DFT results

At the HSE06 level, Cd8 S1 Se1 Te6 (#6) (remark: doubtful: it includes the strain energy of another functional's geometry) shows an enthalpy of mixing ΔH_mix from the R3m end members Cd₄STe₃ and Cd₄SeTe₃ of -0.420 meV/atom.